Computed values

## Ga6Hf2C in Fm-3m, cubic
r2SCAN+SOC results
N(E) within ~0.2 eV of EF: 0.578 states/eV per atom

## ε-Ti2N in P42/mnm, tetragonal, at 4 GPa
PBEsol results
N(E) within ~0.2 eV of EF: 0.458 states/eV per atom

## HfGeN2 in P4/mmm, tetragonal
PBEsol results
N(E) within ~0.2 eV of EF: 0.358 states/eV per atom
avg. Fermi velocity vF: 7.039 10⁵ m/s

## Ta in Im-3m, cubic
AM05 results
N(E) within ~0.2 eV of EF: 1.284 states/eV per atom
avg. Fermi velocity vF: 6.219 10⁵ m/s
polycrystalline shear modulus in the Voigt-Reuss-Hill approximation: 70.85 GPa
Young's modulus (Voigt–Reuss–Hill average): 191.2 GPa
stiffness matrix element C11: 294.9 GPa
stiffness matrix element C12: 170.4 GPa
experiment: shear modulus 69 GPa (0 K), Young's modulus 190 GPa (bcc, 293 K), C11 264 GPa (bcc, single crystal), C12 161 GPa (single crystal, 300 K)